## metathesis reaction WH3(O)F + SiH4 → WH4(O) + SiH3F in the gas phase
PBE0-D3(BJ)//ωB97X-D3(BJ) results
remark: not checked against measurements
298 K reaction enthalpy: 77.5 kJ/mol